DFT results

reaction Ru(PhEt)(chd)* → Ru(cyclo[CH2CHCHCHCHCH])(PhEt)* + H* on Ru(10-15) precovered with 1.2 PhEt per nm², 1.69 nm² cell, PhEt: ethylbenzene, chd: 1,3-cyclohexadiene
functional: harmonic transition-state theory on r²SCAN+rVV10//rev-vdW-DF2
remark: the same calculation in rev-vdW-DF2 missed its lab check on clean surfaces' barriers; may be too fast, as any rise to the separated fragments isn't counted
log10 of the reaction probability per collision from the gas (300 °C, if the layer doesn't block it): 0.0

CH3CH2OH* → CH2CH2OH* + H* on Cp-precovered Mo(110) (2.3 Cp/nm²), supercell area of 1.75 nm²
functional: harmonic transition-state theory on optB88-vdW//rev-vdW-DF2
remark: the same calculation in rev-vdW-DF2 missed its lab check on clean surfaces' barriers; any barrier to entering the layer is left out
log10 of the reaction probability per collision from the gas (300 °C, if the layer doesn't block it): -3.9